Calculated properties

the reaction CH3OH* → CH3* + OH* on Mo(110) precovered with 2.3 (Cp) per nm², 1.75 nm² cell | harmonic transition-state theory on rev-vdW-DF2 (remark: this method missed its lab check on clean surfaces' barriers; any barrier to entering the layer is left out) | log10 of the reaction probability per collision from the gas (300 °C, if the layer doesn't block it): -4.2